gaseous AlCl(NMe2)2, name: chlorobis(dimethylamido)aluminium by ωB97M-V//ωB97X-D3(BJ) => IE_v 8.27 eV
gaseous Si(nPr)Cl2, name: dichloro(propyl)silicon by ωB97M-V//ωB97X-D3(BJ) (remark: not checked against measurements) => IE_v 8.10 eV, AIE 6.87 eV, vertical electron affinity 1.36 eV, VDE (anion) 2.98 eV
gaseous ZnF2, name: zinc difluoride by r²SCAN-D4//ωB97X-D3(BJ) (remark: this method's mean absolute error is over its lab check's limit) => IE_v 12.83 eV
gaseous BEt2Cl, name: chlorodiethylborane by ωB97M-V//ωB97X-D3(BJ) => IE_v 10.31 eV, AIE 9.67 eV
gaseous InH, name: indium monohydride by CCSD(T)//ωB97X-D3(BJ) (remark: not checked against measurements) => IE_v 8.05 eV, AIE 8.04 eV, vertical electron affinity 0.27 eV, EA (adiabatic) 0.29 eV, VDE (anion) 0.28 eV
gaseous IrBr(CO), name: bromo(carbonyl)iridium by CCSD(T)//ωB97X-D3(BJ) (remark: not checked against measurements) => IE_v 9.41 eV, AIE 8.96 eV, vertical electron affinity 3.27 eV, EA (adiabatic) 3.43 eV, VDE (anion) 3.52 eV
gaseous SiH(OMe), name: hydrido(methoxo)silicon by r²SCAN-D4//ωB97X-D3(BJ) (remark: not checked against measurements) => IE_v 8.73 eV, AIE 8.17 eV, vertical electron affinity 0.41 eV, EA (adiabatic) 0.60 eV, VDE (anion) 0.74 eV
gaseous Te(OH)(OEt), name: ethoxo(hydroxo)tellurium by ωB97M-V//ωB97X-D3(BJ) (remark: not checked against measurements) => IE_v 8.37 eV, AIE 8.02 eV, EA (adiabatic) 1.09 eV, VDE (anion) 2.75 eV